Computed values

Formula & Symmetry & Method & Result \\
\hline
TaMo4 & C2/m & GGA-PBEsol & atomic volume 15.7 Å3/atom \\
cubic Cr$_6$InSi & Pm$\bar{3}$ & PET-OMat-S (machine-learned potential) & G$_H$ 90.02 GPa; Young's modulus E in the Hill approximation 231.8 GPa; elastic stiffness c11 312.0 GPa; elastic stiffness c12 117.1 GPa; elastic stiffness c44 85.38 GPa; ν$_H$ 0.288 \\